Computed values

Crystal, Symmetry, Case, Functional, Result, experiment
monoclinic CoAsO₄, C2/m, P = 4 GPa, r²SCAN+D3(BJ), a 9.750 Å; b 2.811 Å; cell length c 4.818 Å; crystal density 5.693 g/cc; average nearest-neighbor distance 1.843 Å; shortest Co–neighbor distance in the first coordination shell 1.886 Å, -
15R-silicon carbide, R3m, -, HSE, a 3.073 Å; cell length c 37.70 Å; crystal density 3.238 g/cc; average nearest-neighbor distance 1.882 Å; shortest Si–neighbor distance in the first coordination shell 1.880 Å; longest Si bond length in the first coordination shell 1.891 Å, "a = 3.073, c = 37.7 Å (15R, hexagonal axes), density = 3.21 g/cm³ (15R)"
trigonal Co₂AlGe₂, P-3m1, +2% (0001) biaxial strain, r²SCAN, a 4.103 Å; cell length c 4.672 Å; crystal density 7.072 g/cc; average nearest-neighbor distance 2.357 Å; shortest Ge–neighbor distance in the first coordination shell 2.328 Å; longest Ge bond length in the first coordination shell 2.865 Å, -
rhombohedral strontium sulfide, R3m, -, r²SCAN, a 4.190 Å; cell length c 21.96 Å; crystal density 3.572 g/cc; average nearest-neighbor distance 3.016 Å, "SrS (NaCl type, Fm-3m): density = 3.7 g/cm³"
tetragonal Y₂BiO₂, I4/mmm, -, r²SCAN, a 3.869 Å; cell length c 13.49 Å; crystal density 6.888 g/cc; average nearest-neighbor distance 2.491 Å, "a = 3.872, c = 13.235 Å (ThCr2Si2 type, polycrystal, nominal O content x = 1.4, reductive, powder XRD Rietveld)"
Fe2Al3Ga, C2, -0.5% biaxial strain in the (001) plane, r²SCAN, a 4.561 Å; b 7.696 Å; cell length c 4.822 Å; crystal density 5.828 g/cc; average nearest-neighbor distance 2.485 Å; shortest Ga–neighbor distance in the first coordination shell 2.496 Å, -
trigonal Mo₃S₃Se₂Te, P3m1, under uniaxial strain of +1.6% in the [1-100] direction, r²SCAN+D3(BJ), a 3.310 Å; cell length c 19.15 Å; crystal density 6.178 g/cc; average nearest-neighbor distance 2.482 Å; shortest S–neighbor distance in the first coordination shell 2.406 Å; longest S bond length in the first coordination shell 2.442 Å, -
Ba4H4At3I, I4mm, -, r²SCAN, a 6.757 Å; cell length c 16.08 Å; crystal density 5.926 g/cc; average nearest-neighbor distance 3.025 Å, -
orthorhombic SrMgPdSi₂, F222, -, r²SCAN, a 6.035 Å; b 6.039 Å; cell length c 10.85 Å; crystal density 4.611 g/cc; average nearest-neighbor distance 2.648 Å; mean separation ⟨d⟩ between palladium and its 4 closest neighbors 2.623 Å, -
In3GaAs4, P-4m2, -, r²SCAN, a 4.237 Å; cell length c 12.03 Å; crystal density 5.490 g/cc; average nearest-neighbor distance 2.582 Å, -
BeS, P42/mnm, +0.5% uniaxial strain along [001], r²SCAN, a 5.904 Å; cell length c 3.480 Å; crystal density 2.249 g/cc; average nearest-neighbor distance 2.093 Å; shortest Be–neighbor distance in the first coordination shell 2.093 Å; longest Be bond length in the first coordination shell 2.134 Å, "unstrained BeS (cubic, F-43m): density = 2.36 g/cm³ (298 K)"
monoclinic Hf₂ZrIr₆Pt₃, C2/m, -1.5% (001) biaxial strain, r²SCAN, a 9.501 Å; b 5.555 Å; cell length c 6.918 Å; crystal density 19.89 g/cc; average nearest-neighbor distance 2.750 Å; shortest Zr–neighbor distance in the first coordination shell 2.751 Å, -
trigonal SrZnCdF₆, P312, +1% (0001) biaxial strain, r²SCAN, a 5.618 Å; cell length c 5.073 Å; crystal density 4.544 g/cc; average nearest-neighbor distance 2.108 Å; shortest F–neighbor distance in the first coordination shell 2.043 Å; longest F bond length in the first coordination shell 2.446 Å, -
trigonal TaZr₂Se₆, P-3m1, -, r²SCAN+D3(BJ), a 3.685 Å; cell length c 18.56 Å; crystal density 6.370 g/cc; average nearest-neighbor distance 2.656 Å, -
trigonal ordered Mg₀.₅Cd₀.₅S₀.₅Se₀.₅, P3m1, P = 4 GPa, r²SCAN, a 4.083 Å; cell length c 6.677 Å; crystal density 4.267 g/cc; average nearest-neighbor distance 2.474 Å; shortest Mg–neighbor distance in the first coordination shell 2.439 Å; longest Mg bond length in the first coordination shell 2.521 Å, -
tetragonal Mg₂SiSe₄, I-42m, -, r²SCAN, a 6.160 Å; cell length c 9.982 Å; crystal density 3.442 g/cc; average nearest-neighbor distance 2.364 Å; mean nearest-neighbour distance of Se 2.277 Å, -